1. distorted-rutile NbO2 in I41/a, no. 88, Si interstitial: HSE06 (remark: this charge state isn't settled) shortest Si–O separation, defect charge +4 1.68 Å